At the r2SCAN+rVV10 level, Y2CTe (R-3m) shows a density of 5.93 g/cc, an energy relative to competing phases of 6 meV/atom, an atomization energy per atom of 5.83 eV per atom and an electronic density of states at the Fermi level N(EF) of 0.08 per eV per atom. At the r2SCAN meta-GGA level, Hf₂CuC (P6₃/mmc) shows a density of 11.71 g/cc, an energy relative to competing phases of 179 meV/atom, an atomization energy per atom of 6.54 eV per atom and an electronic density of states at the Fermi level N(EF) of 0.65 per eV per atom. At the r2SCAN meta-GGA level, LaPrHo₂Sb₂Se₂ (I4/mmm) shows a density of 7.28 g/cc, an energy relative to competing phases of 29 meV/atom and an electronic density of states at the Fermi level N(EF) of 0.35 per eV per atom. Experimentally, Na2Sn(OH)6 (R-3) has a density of 3.03 g/cm³ (given as specific gravity). According to r2SCAN meta-GGA, Na₂Sn(OH)₆ (R-3) has a density of 3.10 g/cc, an energy relative to competing phases of 8 meV/atom and an atomization energy per atom of 3.85 eV per atom. At the r2SCAN meta-GGA level, Ti₄AlGeSi₆ (P-1) shows a density of 4.39 g/cc, an energy relative to competing phases of 83 meV/atom, an atomization energy per atom of 4.99 eV per atom and an electronic density of states at the Fermi level N(EF) of 0.44 per eV per atom. According to r2SCAN meta-GGA, ordered Ba₀.₅Sr₀.₅C₂ (C2) has a density of 3.56 g/cc, an energy relative to competing phases of 46 meV/atom and an atomization energy per atom of 5.82 eV per atom. At the r2SCAN+rVV10 level, Cs₂AgLuCl₆ (Fm-3m) shows a density of 4.33 g/cc, an energy relative to competing phases of -18 meV/atom and an atomization energy per atom of 3.93 eV per atom. According to r2SCAN meta-GGA, Sr3(BO3)2 (C2/c) (no spin) has a density of 4.22 g/cc and an atomization energy per atom of 6.26 eV per atom. At the r2SCAN+rVV10 level, GaGe₃As₄ (P4₃32) shows a density of 5.00 g/cc, an energy relative to competing phases of 117 meV/atom and an atomization energy per atom of 3.47 eV per atom. At the r2SCAN meta-GGA level, CsPmO₂ (P6₃/mmc) shows a density of 6.49 g/cc and an energy relative to competing phases of -63 meV/atom. At the r2SCAN meta-GGA level, GeIrO4 (P2/m) shows a density of 7.75 g/cc and an atomization energy per atom of 4.89 eV per atom. According to r2SCAN meta-GGA, Nb₃AsS₆ (P6₃/mcm) has a density of 4.78 g/cc, an energy relative to competing phases of 52 meV/atom and an atomization energy per atom of 5.03 eV per atom. At the r2SCAN meta-GGA level, Sc₃Au₃Sb₄ (I-43d) shows a density of 9.01 g/cc, an energy relative to competing phases of 47 meV/atom and an atomization energy per atom of 3.94 eV per atom. According to r2SCAN meta-GGA, La₂MgGeO₆ (Fm-3m) has a density of 6.76 g/cc and an atomization energy per atom of 6.14 eV per atom. According to r2SCAN meta-GGA, Ba₂Pa₂O₇ (Fd-3m) has a density of 7.22 g/cc, an energy relative to competing phases of 48 meV/atom and an atomization energy per atom of 6.98 eV per atom. According to r2SCAN meta-GGA, Ti5Ta3Al2B8C2 (P63/mmc) has a density of 7.29 g/cc, an energy relative to competing phases of 28 meV/atom and an atomization energy per atom of 6.88 eV per atom. At the r2SCAN+rVV10 level, Ba₃VSe₅ (I4/mcm) shows a density of 5.27 g/cc, an energy relative to competing phases of 6 meV/atom and an atomization energy per atom of 4.68 eV per atom. According to r2SCAN meta-GGA, TaWN2 (R-3m) has a density of 13.57 g/cc, an energy relative to competing phases of 228 meV/atom, an atomization energy per atom of 7.08 eV per atom and an electronic density of states at the Fermi level N(EF) of 0.39 per eV per atom. At the r2SCAN+rVV10 level, AlNbCl₈ (P4₁) shows a density of 2.27 g/cc, an energy relative to competing phases of 33 meV/atom and an atomization energy per atom of 3.76 eV per atom. At the GGA-PBEsol level, Zr₂Cd₃ (I4/mmm) shows a density of 8.26 g/cc, an energy relative to competing phases of 35 meV/atom and an electronic density of states at the Fermi level N(EF) of 0.57 per eV per atom. According to r2SCAN meta-GGA, V₁₁S₂₁ (R-3) has a density of 3.46 g/cc, an energy relative to competing phases of 31 meV/atom and an atomization energy per atom of 4.59 eV per atom. According to r2SCAN meta-GGA, NaLiSiB3 (R-3m) has a density of 1.80 g/cc, an energy relative to competing phases of 27 meV/atom and an atomization energy per atom of 4.49 eV per atom. According to r2SCAN meta-GGA, GdBiO3 (P21/m) has a density of 8.58 g/cc, an energy relative to competing phases of 34 meV/atom and an atomization energy per atom of 5.47 eV per atom. At the r2SCAN+rVV10 level, Pd3BiSbTe2 (P3m1) shows a density of 9.41 g/cc, an atomization energy per atom of 3.71 eV per atom and an electronic density of states at the Fermi level N(EF) of 0.482 per eV per atom. According to r2SCAN meta-GGA, Sc3Ti2B4N3 (P63mc) has a density of 4.40 g/cc, an energy relative to competing phases of 85 meV/atom, an atomization energy per atom of 6.61 eV per atom and an electronic density of states at the Fermi level N(EF) of 0.17 per eV per atom. At the r2SCAN meta-GGA level, HfGeO₄ (I-4) shows a density of 8.40 g/cc and an atomization energy per atom of 6.37 eV per atom. According to r2SCAN+rVV10, Ca₃TeO₆ (P2₁/c) has a density of 4.46 g/cc, an energy relative to competing phases of -75 meV/atom and an atomization energy per atom of 5.31 eV per atom. Experimentally, Si (Fd-3m) has a density of 2.33 g/cm³ (cubic, 298 K) and a cohesive energy of 4.73 eV per atom (diamond). According to r2SCAN meta-GGA, diamond cubic Si (Fd-3m) has a density of 2.32 g/cc, an energy relative to competing phases of 1 meV/atom and an atomization energy per atom of 4.67 eV per atom. According to r2SCAN+rVV10, Ti₁₃Se₈S₁₈ (P-3m1) has a density of 3.87 g/cc, an energy relative to competing phases of 1 meV/atom, an atomization energy per atom of 5.06 eV per atom and an electronic density of states at the Fermi level N(EF) of 0.10 per eV per atom. In experiments on SrO2 (tetragonal, I4/mmm), the density is 4.78 g/cm³ (298 K). According to r2SCAN meta-GGA, SrO₂ (C2/c) has a density of 4.42 g/cc, an energy relative to competing phases of 6 meV/atom and an atomization energy per atom of 4.58 eV per atom. According to r2SCAN+rVV10, BaYbS2 (R-3m) has a density of 5.91 g/cc, an energy relative to competing phases of 57 meV/atom and an atomization energy per atom of 5.08 eV per atom. According to r2SCAN meta-GGA, Rh₄GeB (Pnma) has a density of 10.85 g/cc, an energy relative to competing phases of 79 meV/atom, an atomization energy per atom of 5.62 eV per atom and an electronic density of states at the Fermi level N(EF) of 0.90 per eV per atom.